| crystal | symmetry | system | functional | remark | result |
|---|---|---|---|---|---|
| Ba5Ge2As | I4/mcm | - | r²SCAN | - | formation energy relative to the convex hull 34 meV atom⁻¹; cohesive energy per atom 3.44 eV/atom |
| RhIr2Zn | C2/m | - | r²SCAN | - | iridium electric field gradient (Vzz) 6.47 ×10²¹ V/m²; iridium electric field gradient (EFG) asymmetry parameter 0.63; absolute value of eQV_zz/h at the iridium nucleus 128 MHz; highest NQR transition frequency for Ir 67.9 MHz |
| Cs3Ca2Cl6 | I4/mmm | - | r2SCAN+rVV10 | - | 5p orbital population per Cs atom (occupied states) 6.0; occupied Cs 5p band centre relative to the VBM -10.10 eV; 3p orbital population per Cl atom (occupied states) 5.8; occupied Cl 3p band centre relative to the VBM -5.18 eV |
| La2AlN3 | C2/c | - | r2SCAN + spin-orbit coupling | - | intrinsic charge-carrier density (ni, 900 K) 1.3e+15 cm^-3 |
| Nb2Ir2Au | P4/mbm | - | r²SCAN | - | iridium electric field gradient (Vzz) 1.58 ×10²¹ V/m²; iridium electric field gradient (EFG) asymmetry parameter 0.19 |
| Ca2Sc2Si2O | I4/mmm | conduction-band electrons | HSE06 + spin-orbit coupling | - | (PF/τ)_max (300 K) 3.7 ×10¹⁰ W/(m K² s); (PF/τ)_max (600 K) 7.8 ×10¹⁰ W/(m K² s); (PF/τ)_max (900 K) 12 ×10¹⁰ W/(m K² s) |
| Ba3Pu2O5S2 | Cmcm | - | r²SCAN | - | magnetic moment on the plutonium atom 3.54 Bohr magnetons |
| K2PaIrO6 | Fm-3m | - | r²SCAN | With all its spins parallel, the crystal lies 8.6 meV per spin above this order in r2SCAN, which is far more than in the model. So its spins don't follow the model, and none of these values can be relied on | paramagnetic Curie–Weiss temperature 74 K |
| Na4Ce3MnS8 | R-3m | - | r²SCAN | - | manganese electric field gradient (Vzz) 0.77 ×10²¹ V/m²; manganese electric field gradient (EFG) asymmetry parameter 0.00; absolute value of eQV_zz/h at the manganese nucleus 6.14 MHz; highest NQR transition frequency for Mn 1.84 MHz |
| Sr2ZnZrS5 | Cmc2_1 | hole carriers | r2SCAN + spin-orbit coupling | The undoped crystal's own electrons and holes change the coefficient by 10 μV/K or more up to 10¹⁸ per cm³ at 900 K, and the second set's often at heavier doping and lower temperature too. Those values hang on the gap, and on giving electrons and holes the same relaxation time. r2SCAN usually makes a gap too narrow. HSE06 gives these bands a gap of 1.73 eV | S at carrier concentration 1e+21 cm⁻³ and T = 300 K 51 μV/K |
| Mn3Rh4Si | I4/mmm | - | r2SCAN + spin-orbit coupling | - | magnetic anisotropy energy density 0.55 MJ/m³; E_MCA 0.12 meV per magnetic atom; magnetocrystalline anisotropy field μ₀H_A 0.96 T; magnetic hardness parameter 0.58; theoretical maximum energy product 409 kJ/m³ |
| BaCa3Pt | Pmn21 | - | r2SCAN+rVV10 | - | platinum electric field gradient (Vzz) 13.5 ×10²¹ V/m²; platinum electric field gradient (EFG) asymmetry parameter 0.05 |